Computed values

When Zn2SnO4 (P4122) with a 3.12% Hf fraction on the Zn sublattice (7.7×10²⁰ cm⁻³) (r2SCAN cell dimensions of the dopant-free crystal, periodic neutral dopants on 6-coordinate sites with O ligands, spin-orbit effects excluded) is calculated with r2SCAN (remark: not checked against measurements), the avg. energy of the Hf d level in the CB (vs. VBM) is 5.09 eV, the Hf d-band minimum in the conduction band (relative to E_V) is 4.75 eV, the high-energy edge of the hafnium d level in the conduction band, measured from the top of the valence band is 5.60 eV, the occupancy of the Hf d level in the conduction band is 0.0 % and the degree of localisation on Hf of the Hf d level in the conduction band is 37 %.
We ran RPBE ΔSCF on r2SCAN+rVV10 geometries on a C atom (bonded to 3 H and C; one of 4 alike) of intact adsorbed Hf(NEtMe)4 on bare C54-TiSi2(001) (coverage 0.64 per nm²) (remark: not checked against measurements; the thin slab distorts; the surface is metastable, as it has a lower form; the hole is probably overscreened in this small cell) and found that its core-level C 1s binding-energy shift (relative to C bonded to 3 H and C in gaseous Hf(NEtMe)4, after adding the adsorbate-free surface's work function) is -0.86 eV.
We ran r2SCAN+rVV10 on the reaction Si-H* + InCl3 → Si-InCl2* + HCl (ligand exchange on a hydrogen-ended surface) on Si(100)-2×1 slab with the dangling bond of every dimer atom saturated by one H (in-plane supercell area of 1.18 nm²) (remark: other bonds change too) and found that its d(In–Si) of the new bond in the product is 2.54 Å.
We ran PBEsol on the band of the torsion of OH bonded to Si (one mode per cell) at the reacting site before the step Si-O-H* + HfCl4 → Si-O-HfCl3* + HCl (earlier: SiCl4 binds at O-H and loses Cl as HCl, then H2O replaces the grafted group's Cl with OH, releasing HCl (three times)) on α-cristobalite SiO2(101) with 4.9 single silanols per nm² (1.6 nm² cell) (remark: such values missed their lab check in r2SCAN+rVV10; less sure, as it couples to atoms that were held) and found that its harmonic frequency is 611 cm⁻¹.
We ran HSE06-D3//r2SCAN+rVV10 on C2H6 on unpassivated GaAs(110) (adsorbed without dissociation, 0.74/nm²) (remark: the same calculation in r2SCAN+rVV10 missed its lab check) and found that its electronic adsorption energy ΔE_ads, exothermic negative is -0.34 eV.
We ran HSE06 on r2SCAN+rVV10 geometries on Si-doped m-Hf0.75Zr0.25O2 (P21/c), 6.25 cat% Si (cell and ions relaxed to zero stress, single Hf23Zr7Si2O64 SQS cell) (remark: not checked against measurements) and found that its calculated E_g (counting any defect levels) is 5.70 eV.
We ran binary-encounter-Bethe (BEB) theory on G0W0 levels//ωB97X-D3(BJ) on gaseous Ru(CO)3(py) (name: tricarbonyl(pyridine)ruthenium) (remark: not checked against measurements) and found that its total cross section for ionization by electron impact at 50 eV is 27.4 Å², its total cross section for ionization by electron impact at 70 eV is 29.4 Å², its total cross section for ionization by electron impact at 100 eV is 29.1 Å², its total cross section for ionization by electron impact at 200 eV is 23.8 Å², its total cross section for ionization by electron impact at 500 eV is 14.4 Å² and its total cross section for ionization by electron impact at 1000 eV is 8.80 Å².
When Ca replacing In in bixbyite indium sesquioxide (6-fold O-coordinated In site, mean distance 2.18 Å, total magnetic moment 1 μB for q = 0 and 0 μB for q = -1) is calculated with HSE06 + one-dimensional multiphonon theory (remark: the same atoms are lower as another defect; the host also self-traps holes; from an extrapolated curve; near or past the s-wave limit, so it only shows fast capture; such values missed their lab check badly, and real capture can be far faster), the direct multiphonon hole capture cross-section at room temperature, charge state -1 is 8.6e-14 cm², the direct multiphonon hole capture cross-section at 150 K, charge state -1 is 1.6e-13 cm², the direct multiphonon hole capture cross-section at 450 K, charge state -1 is 5.8e-14 cm², the C_p (300 K, direct multiphonon capture, defect charge q = -1 before capture) is 4.5e-07 cm³/s and the local Arrhenius activation energy of the cross-section for capturing a hole at charge -1, near 300 K is -0.02 eV.
We ran harmonic transition-state theory on r2SCAN+rVV10//rev-vdW-DF2 on the Cl dissociation step Mo((CH3)3CN)2Cl2* → Mo((CH3)3CN)2Cl* + Cl* on molybdenum(110) at an Al precoverage of 14.3 nm⁻² (in-plane cell area 1.75 nm²) (remark: the same calculation in rev-vdW-DF2 missed its lab check on clean surfaces' barriers; may be too fast, as any rise to the separated fragments isn't counted) and found that its log10 γ at 300 °C, γ = reaction probability per gas-surface collision is 0.0.
We ran r2SCAN+rVV10//rev-vdW-DF2 on CH2C(C)CH2* → CH2C(C)CH* + H* on Al/Ru-terminated RuAl(110) (remark: the same calculation in rev-vdW-DF2 missed its lab check; the slab's lower magnetic state isn't used) and found that its activation energy from the adsorbed reactant is 0.65 eV.
We ran harmonic transition-state theory on rev-vdW-DF2 on splitting of chemisorbed SiF2I into adsorbed SiFI and a fluorine adatom on Si-terminated Mo5Si3(110) (remark: this method missed its lab check on barriers) and found that its 200 °C forward rate constant, log10(k/s⁻¹) is 6.4, its 300 °C forward rate constant, log10(k/s⁻¹) is 7.5, its 400 °C forward rate constant, log10(k/s⁻¹) is 8.3 and its log10(k_rev/s⁻¹) at 300 °C, per site at unit coverages is 7.8.
We ran r2SCAN+rVV10 on the reaction Si-OH + HBr → Si-Br + H2O of one molecule with one Si-OH bond in amorphous SiO2 (OH/Si = 1/6, modeled as Si36O75H6) (single typical site, bond length 1.61 Å, target Si coordination: 4 O, leaving O coordination: 1 H and 1 Si, angle to the bond at O: 120°) (remark: the glass is a bond-switching model) and found that its change in zero-point energy on forming the prereaction complex from the gas-phase molecule and the empty glass is 0.07 eV and its ZPE correction to the reaction energy (relative to the free gas and the empty glass, by-product removed to the gas phase) is 0.05 eV.
We ran HSE06 on r2SCAN+rVV10 geometries on orthorhombic HfO2 (Pca21, No. 29) with 12.5% of its cations replaced by Y, one (001) cation plane being filled before the adjacent one is started, and 3.12% of its O sites left vacant to balance the charge (stress: 0, cell: Hf28Y4O62, polarization switching: homogeneous, path: via tetragonal) (remark: not checked against measurements; a more distorted form of the stress-free polar phase is lower) and found that its ferroelectric switching barrier is 32.1 meV per formula unit.
We ran r2SCAN on Bi at the Σ11 (332)[1-10] symmetric tilt grain boundary in fcc Cu (one solute atom per 1.20 nm²) (remark: this method missed its lab check) and found that its energy change on moving the solute from a substitutional site in bulk Cu to the most stable segregation site is -1.13 eV.
When the reaction SiCl2(g) → SiCl2* (addition to dangling bonds; one Si atom bonds to the bare site) at a bare Si atom on 3C-SiC(001)-2×1, otherwise covered with H (H adsorbed on a neighbouring Si atom, 1.52 nm² slab cell) is calculated with r2SCAN+rVV10 (remark: not checked against measurements), the adsorption energy of the reactant before it reacts (negative values mean binding) is -0.44 eV and the ΔE_rxn from the separated reactants to the product is -1.80 eV.
We ran PBEsol ΔSCF on r2SCAN+rVV10 geometries on a C atom (bonded to 2 H and 2 C; one of 2 alike) of intact adsorbed Ru(EtCp)2 on bare Pd(111) surface (adsorbate coverage of 0.95 per nm²) (remark: its lab check passed, but had no case like this; partly dissociated, with a bond stretched by over 18%) and found that its E_B(C 1s) (E_F = 0, calibrated to one experimental line) is 284.51 eV.